Simulation summary

mBJ run on Zn₃Mg₂O₅ in Imm2, #44, N on the O site (site 3 of 3), 20% N finished: net magnetic moment of the simulation cell (spin only) = 1 Bohr magnetons, maximum local spin moment = 0.699 Bohr magnetons
PBE+D3(BJ) run on CrBr2 in C2/m, sheet, 4 layers (remark: not the ground state) finished: net magnetic moment μ = 1.33 μB per atom
HSE06@PBE run on corundum-type rhodium(III) oxide (0001), 9.2 Å film finished: computed Eg^dir = 1.768 eV; vs experimental value: bulk Rh2O3 (III, Pbca): band gap = 1.2 eV
LDA run on matlockite-type bismuth oxychloride finished: computed band gap = 2.52 eV; vs experimental value: band gap = 3.44 eV
PBE run on CaBr₂ (calcium bromide), thin film exposing the (001) face, about 11 Å thick, with Pb for the outermost Ca finished: computed Eg^dir = 3.158 eV
r2SCAN run on L12 MnPt₃ (111), 9.1 Å film finished: degree of spin polarisation around EF = -9.76 %, maximum local spin moment = 4.245 Bohr magnetons
PET-OMAD-S (machine-learned potential) run on AlB₃P₂As₂ in R3m, #160 finished: cell volume per atom = 14.6 Å³/atom
vdW-DF-C09 run on GeSi₂C₂Sn (010) in Cm, #8, 3.4 Å film finished: EA = 3.71 eV